Q: What does PBE+D3(BJ) give for a neutral vacancy on the B sublattice (VB) (site 1 of 3) in AlB$_{3}$N$_{2}$P$_{2}$ [Cm] (supercell size: 32 atoms)?
A: The net spin moment of the cell is 1 μB and the largest spin moment on one atom is 0.132 μB.

Q: What does LDA give for Hg$_{2}$Mg$_{2}$STe$_{3}$ [Pmm2]?
A: The formation energy is -0.6 eV/atom.

Task: estimate the HSE06@PBE result for GaIn$_{2}$P$_{3}$ [Imm2].
Answer: theoretical smallest direct gap 1.823 eV

Q: What does PET-OMAD-S (machine-learned potential) give for ordered Mg$_{0.5}$Zn$_{0.5}$Se [R3m]?
A: The elastic constant C44 is 15.58 GPa.

Q: What does PBE give for a sheet of Zr4N4Cl3I (remark: doubtful)?
A: The electron affinity is 4.7 eV.

Task: estimate the LAK result for Cd$_{4}$MgS$_{4}$Te(100) surface [I$\bar{4}$m2] (t$_{film}$ = 8.6 Å).
Answer: electron affinity 3.9 eV

Task: estimate the HSE06 result for Ge incorporated on the In sublattice (GeIn) in Al$_{5}$InN$_{6}$ [P3m1] (1-in-4 replacement).
Answer: theoretical widest gap near the Fermi level 2.914 eV and theoretical gap between filled and empty levels 0.000 eV

Task: estimate the MACE-MPA-0 (machine-learned potential) result for Si incorporated on the As sublattice (SiAs) (8-fold site) in As$_{3}$Cd$_{4}$Rb [R$\bar{3}$m] (1-in-12 replacement).
Answer: substitution energy 1.1 eV

Task: estimate the PBE+D3(BJ) result for Al$_{5}$As$_{3}$PSb(010) surface [Imm2] (t$_{film}$ = 8.2 Å).
Answer: theoretical smallest direct gap 1.213 eV

Task: estimate the r²SCAN result for D023 zirconium trialuminide(100) surface [I4/mmm] (t$_{film}$ = 8.0 Å).
Answer: density of states within about 0.2 eV of the Fermi level 0.469 states/eV per atom

Q: What does PBE give for CsCl-type ruthenium aluminide(110) surface (t$_{film}$ = 6.4 Å)?
A: The surface energy is 2.2 J/m2.

Task: estimate the PET-MAD-S 1.6 (machine-learned potential) result for InGaP2 [P3m1].
Answer: formation energy -0.4 eV/atom

Task: estimate the PBEsol result for lithium aluminum disulfide(11$\bar{2}$0) surface [P3m1] (t$_{film}$ = 5.6 Å).
Answer: theoretical smallest direct gap 2.907 eV

Q: What does PBE+D3(BJ) give for a sheet of SnSSe [P3m1] (5 layers)?
A: The hole mass (harmonic mean over directions) is 0.437 m_e.

Q: What does PBEsol give for Nb substituting for W in a sheet of WTe2 (12.5% Nb)?
A: The density of states within about 0.4 eV of the Fermi level is 0.257 states/eV per atom.

Task: estimate the PBEsol result for ordered Mg$_{0.75}$Cd$_{0.25}$ [Pm$\bar{3}$m].
Answer: theoretical band gap 0.0 eV